Computed values

(010)-oriented Zr2CoNi surface [P2_1/m], film thickness 4.0 Å by HISS (remark: doubtful: it includes the strain energy of another functional's geometry) -> γ_surf 2.1 J m-2
(100)-oriented MoSi2-type Au2Al surface, film thickness 10.0 Å by MACE-MPA-0 (machine-learned potential) -> γ_surf 1.1 J m-2
LaAu4AgGa2 [R-3m], (11-20) surface, 6.7 Å film by PET-OMAD-S (machine-learned potential) -> γ_surf 0.8 J m-2
(110)-oriented L21 HoCu2In surface, film thickness 4.6 Å by r²SCAN (remark: doubtful: it includes the strain energy of another functional's geometry) -> γ_surf 0.9 J m-2
(10-10)-oriented Sc4RhPd2Ag surface [R-3m], film thickness 6.7 Å by r2SCAN+D3(BJ) (remark: doubtful: it includes the strain energy of another functional's geometry) -> γ_surf 1.8 J m-2
(100)-oriented SrPd2Al surface [Pmmn], film thickness 8.6 Å by r2SCAN+rVV10 (remark: doubtful: it includes the strain energy of another functional's geometry) -> γ_surf 1.2 J m-2
ZnInGa [C2/m], (001) surface, 17.9 Å film by HSE03+SOC (remark: doubtful: it includes the strain energy of another functional's geometry) -> γ_surf 0.7 J m-2
(010)-oriented Cs2PdBi2 surface [Cmcm], film thickness 22.7 Å by r²SCAN -> γ_surf 0.1 J m-2
Mn6Co5Ga [Cmmm], (010) surface, 12.0 Å film by r²SCAN -> γ_surf 2.5 J m-2
(10-10)-oriented Mn2Fe3Al4 surface [P-3m1], film thickness 14.1 Å by GGA-PBEsol -> γ_surf 2.4 J m-2
IrNi5 [P-62m], (10-10) surface, 15.0 Å film by r²SCAN (remark: doubtful: it includes the strain energy of another functional's geometry) -> γ_surf 2.3 J m-2
(11-20)-oriented TaMo2C surface [P6_3/mmc], film thickness 4.5 Å by optB88-vdW (remark: doubtful: it includes the strain energy of another functional's geometry) -> γ_surf 2.9 J m-2
(110)-oriented Pd8Cu surface [I4/mmm], film thickness 5.8 Å by PET-OMat-S (machine-learned potential) -> γ_surf 1.5 J m-2
(0001)-oriented MnPt3 surface [P6_3/mmc], film thickness 11.2 Å by GAM (remark: doubtful: it includes the strain energy of another functional's geometry) -> γ_surf 1.3 J m-2
(101)-oriented Nb2Rh surface [I4/mcm], film thickness 4.0 Å by vdW-DF-C09 (remark: doubtful: it includes the strain energy of another functional's geometry) -> γ_surf 2.8 J m-2
ScZr8 [I4/mmm], (001) surface, 8.8 Å film by r2SCAN+SOC (remark: doubtful: it includes the strain energy of another functional's geometry) -> γ_surf 1.5 J m-2
(110)-oriented ScNi2Sb surface [Fm-3m], film thickness 4.4 Å by GGA-PBEsol -> γ_surf 1.2 J m-2
(001)-oriented Sb3Te2Se2 surface [C2/m], film thickness 14.3 Å by HISS (remark: doubtful: it includes the strain energy of another functional's geometry) -> γ_surf 0.1 J m-2
Ni3Sb2As2 [P21/c], (010) surface, 9.5 Å film by PET-OMat-S (machine-learned potential) -> γ_surf 0.7 J m-2
Hf2Zn2Ga [P4/mbm], (100) surface, 12.8 Å film by OFR2 (remark: doubtful: it includes the strain energy of another functional's geometry) -> γ_surf 1.9 J m-2
SrCaAg [C2/m], (001) surface, 14.5 Å film by r2SCAN+D3(BJ) -> γ_surf 0.7 J m-2
(100)-oriented ordered CdS0.6Te0.4 surface [Imm2], film thickness 4.3 Å by GGA-PBEsol -> γ_surf 0.3 J m-2
(100)-oriented HfWO4 surface [P4/nmm], film thickness 7.1 Å by r²SCAN (remark: doubtful: the cells may differ in a second way, such as a distortion that only some of them made, so their differences needn't come from the stated change) -> γ_surf 1.2 J m-2
(110)-oriented Ti2CrZn surface [P4/mmm], film thickness 6.5 Å by r²SCAN -> γ_surf 2.3 J m-2